Task: estimate the hybrid DFT (HSE06) result for Pb5Se4Te (R-3m, rhombohedral).
Answer: lattice parameter a 4.411 Å, cell length c 54.05 Å, volumetric mass density 8.093 g/cm³, average nearest-neighbour interatomic distance 3.105 Å, d_min(Pb–first shell) 3.088 Å and d_max from Pb to its first coordination shell 3.226 Å

As measured, unstrained TaS2 (4Hb, P63/mmc) has a = 3.332, c = 23.62 Å. As measured, unstrained TaS2 (phase not stated) has a density of 6.86 g/cm³.
Task: estimate the r2SCAN+D3(BJ) result for 4Hb-TaS2 (biaxial ε∥ = -1%, (0001) plane).
Answer: lattice parameter a 3.308 Å, cell length c 23.85 Å, volumetric mass density 7.203 g/cm³, average nearest-neighbour interatomic distance 2.457 Å, d_min(S–first shell) 2.453 Å and d_max from S to its first coordination shell 2.461 Å

Q: What does DFT (r2SCAN) give for Ge5Sn3 (R3m)?
A: The lattice parameter a is 4.260 Å, the cell length c is 41.77 Å, the volumetric mass density is 5.457 g/cm³ and the average nearest-neighbour interatomic distance is 2.569 Å.

Q: What does DFT (r2SCAN) give for Cu4Sn (I4/m)?
A: The lattice parameter a is 5.943 Å, the cell length c is 3.815 Å, the volumetric mass density is 9.191 g/cm³, the average nearest-neighbour interatomic distance is 2.557 Å, the d_min(Sn–first shell) is 2.658 Å and the d_max from Sn to its first coordination shell is 2.710 Å.

Q: What does DFT (r2SCAN) give for YB (P21/m, monoclinic)?
A: The lattice parameter a is 3.565 Å, the length of lattice vector b is 3.192 Å, the cell length c is 6.734 Å, the volumetric mass density is 4.481 g/cm³, the average nearest-neighbour interatomic distance is 2.159 Å and the mean separation ⟨d⟩ between yttrium and its 6 closest neighbors is 2.692 Å.

Q: What does DFT (PBEsol) give for Ga3BNAs3 (Amm2, orthorhombic)?
A: The lattice parameter a is 3.600 Å, the length of lattice vector b is 7.336 Å, the cell length c is 10.41 Å, the volumetric mass density is 5.543 g/cm³ and the average nearest-neighbour interatomic distance is 2.036 Å.

Q: What does DFT (r2SCAN) give for Na2Rh (Fm-3m, cubic) (at a pressure of 1 GPa)?
A: The lattice parameter a is 6.657 Å, the volumetric mass density is 3.352 g/cm³, the average nearest-neighbour interatomic distance is 2.883 Å, the d_min(Na–first shell) is 2.883 Å, the d_max from Na to its first coordination shell is 2.883 Å and the volume change is -10.45 %.

Q: What does DFT (r2SCAN) give for Zn3SiGe2P6 (C2, monoclinic)?
A: The lattice parameter a is 12.18 Å, the length of lattice vector b is 5.341 Å, the cell length c is 7.648 Å, the volumetric mass density is 3.937 g/cm³, the average nearest-neighbour interatomic distance is 2.311 Å and the interaxial angle β in the conventional cell is 109.7 degrees.

Task: estimate the HSE06+D3 result for Mg2Al2S2Se3 (P-3m1, trigonal) (-3% [1-100] uniaxial strain).
Answer: lattice parameter a 3.728 Å, cell length c 15.86 Å, volumetric mass density 3.443 g/cm³, average nearest-neighbour interatomic distance 2.354 Å, d_min(Al–first shell) 2.156 Å and d_max from Al to its first coordination shell 2.156 Å

Task: estimate the DFT (r2SCAN) result for SrMgSe2 (R-3m) (+0.5% biaxial strain in the (0001) plane).
Answer: lattice parameter a 4.172 Å, cell length c 20.31 Å, volumetric mass density 4.390 g/cm³, average nearest-neighbour interatomic distance 2.885 Å, d_min(Se–first shell) 2.821 Å and d_max from Se to its first coordination shell 3.079 Å

In the lab, LiNbO3 (R3c) at ambient pressure shows a = 5.147, c = 13.856 Å (stoichiometric) and a density of 4.64 g/cm³ (298 K).
Q: What does DFT (r2SCAN) give for ferroelectric LiNbO3 (R3c, rhombohedral) (at a pressure of 6 GPa)?
A: The lattice parameter a is 5.048 Å, the cell length c is 13.71 Å, the volumetric mass density is 4.866 g/cm³, the average nearest-neighbour interatomic distance is 1.898 Å, the d_min(Li–first shell) is 1.989 Å and the d_max from Li to its first coordination shell is 2.186 Å.

Q: What does DFT (r2SCAN) give for Mg2ZrN2 (P-3m1) (-2% uniaxial strain along [0001])?
A: The lattice parameter a is 3.202 Å, the cell length c is 7.576 Å, the volumetric mass density is 4.144 g/cm³, the average nearest-neighbour interatomic distance is 2.232 Å, the d_min(Mg–first shell) is 2.231 Å and the d_max from Mg to its first coordination shell is 2.231 Å.